DFT results

1. Ag4AuCuSn6 (space group R-3): DFT (r2SCAN) (remark: doubtful: the cell and its end members may not have kept one structure) excess enthalpy over a mechanical mixture of R-3 Au5CuSn6 and R-3 Ag5CuSn6 4.021 meV per atom
2. Ag3Au2CuSn6 (space group R-3): LAK (remark: doubtful: it includes the strain energy of another functional's geometry) excess enthalpy over a mechanical mixture of R-3 Au5CuSn6 and R-3 Ag5CuSn6 -38.68 meV per atom